Computed values

With r2SCAN+rVV10 shifted to the HSE06 gap, we obtain for triclinic C<sub>22</sub>H<sub>18</sub>Ag<sub>4</sub>N<sub>4</sub>O<sub>8</sub> (P-1) a refractive index at 589 nm in a direction 22° from the a axis of 1.73, a principal refractive index at 589 nm (axis inclined 55° to c) of 1.97 and a n(589 nm) at 29° from the b axis of 2.09.